First-principles data

compound, system, method, ⟨dNN⟩ [angstrom], thickness t measured between outermost atomic centres [angstrom], nearest-neighbour separation between a substitutional atom and the host film [angstrom]
Ru2CuAl3, "(010) film, about 12 Å thick ({110} on the underlying cubic axes), with Ir for the outermost Ru", DFT (PBEsol), 2.531, 10.92, 2.486